Compound & System & Theory & Remark & Result \\
\hline
Mg–Ag pair (neutral atoms, isolated) & most stable electronic state found within the spin-unrestricted approach & scalar-relativistic r2SCAN & - & net number of unpaired spins (0.2 Å apart) 1; net number of unpaired spins (0.25 Å apart) 1; net number of unpaired spins (0.3 Å apart) 1; net number of unpaired spins (0.35 Å apart) 1; net number of unpaired spins (0.4 Å apart) 3; net number of unpaired spins (0.45 Å apart) 3 \\
Cu–Ag pair (neutral atoms, isolated) & most stable electronic state found within the spin-unrestricted approach & scalar-relativistic LDA & unlike r2SCAN's & net number of unpaired spins (0.3 Å apart) 2; net number of unpaired spins (1 Å apart) 0.00 \\
F–Zn pair (neutral atoms, isolated) & most stable electronic state found within the spin-unrestricted approach & scalar-relativistic r2SCAN & - & net number of unpaired spins (0.45 Å apart) 1; net number of unpaired spins (0.5 Å apart) 1; net number of unpaired spins (0.6 Å apart) 1; net number of unpaired spins (0.7 Å apart) 1; net number of unpaired spins (0.8 Å apart) 1; net number of unpaired spins (0.9 Å apart) 1 \\
Si–Pd pair (neutral atoms, isolated) & most stable electronic state found within the spin-unrestricted approach & scalar-relativistic r2SCAN & - & net number of unpaired spins (1.1 Å apart) 2; net number of unpaired spins (1.2 Å apart) 2; net number of unpaired spins (1.3 Å apart) 2; net number of unpaired spins (1.4 Å apart) 0.00; net number of unpaired spins (1.5 Å apart) 0.00; net number of unpaired spins (1.6 Å apart) 0.00 \\
Al–Ni pair (neutral atoms, isolated) & most stable electronic state found within the spin-unrestricted approach & scalar-relativistic r2SCAN & - & net number of unpaired spins (0.2 Å apart) 1; net number of unpaired spins (0.25 Å apart) 1; net number of unpaired spins (0.3 Å apart) 1; net number of unpaired spins (0.35 Å apart) 1; net number of unpaired spins (0.4 Å apart) 1; net number of unpaired spins (0.45 Å apart) 1 \\
an isolated pair of neutral Cl and Nb atoms & lowest electronic state found, spin-unrestricted & scalar-relativistic Hartree-Fock & unlike r2SCAN's & net number of unpaired spins (1.4 Å apart) 2; net number of unpaired spins (1.5 Å apart) 2; net number of unpaired spins (1.6 Å apart) 4 \\
Al–Ir pair (neutral atoms, isolated) & most stable electronic state found within the spin-unrestricted approach & scalar-relativistic MP2 & unlike r2SCAN's & net number of unpaired spins (0.6 Å apart) 0.00; net number of unpaired spins (1.6 Å apart) 0.00 \\
an isolated pair of neutral Tc and Pd atoms & lowest electronic state found, spin-unrestricted & scalar-relativistic r2SCAN & - & net number of unpaired spins (1.4 Å apart) 1; net number of unpaired spins (1.5 Å apart) 1; net number of unpaired spins (1.6 Å apart) 3; net number of unpaired spins (1.8 Å apart) 5; net number of unpaired spins (2 Å apart) 5; net number of unpaired spins (2.2 Å apart) 5 \\